Zn incorporated on the Al sublattice (site 2 of 2) in KAlS2 (#5) (substituted fraction x = 1/8) was studied in GGA-PBEsol, where its calculated widest gap near the Fermi level equals 3.144 eV and its calculated gap between filled and empty levels equals 0.017 eV. Within MACE-MPA-0 (machine-learned potential), Ta2AuAl (#99) is found to have a lowest optical phonon at the zone centre (negative if imaginary) of 47.57 cm⁻¹. Within r2SCAN+D3(BJ), Ge incorporated on the As sublattice (6-fold site) in BaAs2O6 (#15) (substituted fraction x = 1/8) is found to have a substitution energy of 0.68 eV. Within AM05, Hg incorporated on the Ga sublattice (next to 5 Ga, 1 Sn and 6 Ti) in Ti4Ga5Sn (#83) (substituted fraction x = 1/15) is found to have a density of states within about 0.4 eV of the Fermi level of 0.582 states/eV per atom. Ta substituting for Cu in chalcopyrite CuInS2 (I-42d) (1 in 8) was studied in SevenNet-l3i5 (machine-learned potential), where its substitution energy equals 1.72 eV. Within SOGGA, a slab cut parallel to the (100) plane of nickel disulphide (about 9 Å thick, with oxygen in place of the outermost sulfur) is found to have a work function of 5.34 eV. Within GGA-PBEsol, a slab cut parallel to the (001) plane of Sr2Sn (about 10 Å thick, with europium in place of the outermost strontium) is found to have an electron affinity of 2.51 eV. Y3Sc2In2N7 (#44) was studied in GGA-PBEsol, where its calculated widest gap near the Fermi level equals 0.688 eV and its calculated gap between filled and empty levels equals 0.688 eV. YAgSn2S4 (#10) was studied in HSE, where its calculated band gap equals 1.16 eV. Within GGA-PBEsol, vanadium incorporated on the Pt sublattice in PtCoO2 (#166) (substituted fraction x = 1/7) is found to have a density of states within about 0.4 eV of the Fermi level of 0.328 states/eV per atom, a spin polarisation near the Fermi level of 31.97 %, a net spin moment of the cell of 2.07 μB and a largest spin moment on one atom of 1.266 μB. Experiment gives SrTiO3 (Pm-3m) a band gap of 3.2 eV (298 K). Within r2SCAN0, strontium titanium trioxide (#74) (remark: doubtful) is found to have a calculated widest gap near the Fermi level of 4.416 eV and a calculated gap between filled and empty levels of 4.416 eV. A neutral Si-on-Au antisite in V4AuSiC2 (#187) (supercell size: 32 atoms) was studied in r2SCAN+SOC, where its density of states within about 0.4 eV of the Fermi level equals 0.696 states/eV per atom. Within r²SCAN, Fe substituting for V (site 1 of 3) in TaV3Ga2C2 (P3m1) (16.7% Fe) is found to have a density of states within about 0.4 eV of the Fermi level of 0.480 states/eV per atom, a spin polarisation near the Fermi level of -13.36 % and a largest spin moment on one atom of 2.046 μB. Within LDA, neutral interstitial H in CaOBr (#12) (supercell size: 24 atoms) (remark: doubtful) is found to have a net spin moment of the cell of 0.230 μB and a largest spin moment on one atom of 0.013 μB. Within GGA-PBEsol, Fe3Co2(101) (#123) (slab thickness = 11.0 Å) is found to have a work function of 4.26 eV. Within r2SCAN+D3(BJ), the neutral N vacancy (4-fold site) in Li4Ca3Si2N6 (#12) (supercell size: 30 atoms) is found to have a net spin moment of the cell of 1 μB and a largest spin moment on one atom of 0.067 μB. Within SOGGA, B incorporated on the C sublattice in Ti6CSb2 (#189) (substituted fraction x = 1/6) is found to have a density of states within about 0.4 eV of the Fermi level of 0.909 states/eV per atom. P incorporated on the C sublattice (next to 3 Hf and 3 W) in Hf2WTiC4 (#160) (substituted fraction x = 1/16) was studied in r2SCAN+D3(BJ), where its density of states within about 0.4 eV of the Fermi level equals 0.175 states/eV per atom. Within r²SCAN, Zr incorporated on the Sc sublattice in rock-salt scandium(III) nitride (#225) (substituted fraction x = 1/16) is found to have a lattice constant a of 4.513 Å, a mean distance from the doped site to its 6 nearest neighbours of 2.238 Å and a change in volume per atom of 0.217 %. The neutral W vacancy in ordered W0.5Mo0.5O2 (#187) (24-atom simulation cell, +2% equibiaxial strain parallel to (0001)) was studied in r²SCAN, where its calculated gap between filled and empty levels equals 0.000 eV. Within LDA, MoAl(110) (#227) (slab thickness = 8.7 Å) (remark: doubtful: it includes the strain energy of another functional's geometry) is found to have a surface energy of 2.44 J/m². Within vdW-DF-cx, the (101) surface of VIr3In2 (P4/mmm) (11.2 Å film) (remark: doubtful: it includes the strain energy of another functional's geometry) is found to have a surface energy of 2.35 J/m². Within GGA-PBEsol, Ca3MgS3O (#38) is found to have a formation energy of -2.16 eV per atom. Within GGA-PBEsol, Zn incorporated on the Al sublattice in Fe5Al (#123) (substituted fraction x = 1/4) is found to have a density of states within about 0.4 eV of the Fermi level of 1.149 states/eV per atom, a spin polarisation near the Fermi level of 10.41 %, a net spin moment of the cell of 38.03 μB and a largest spin moment on one atom of 2.207 μB.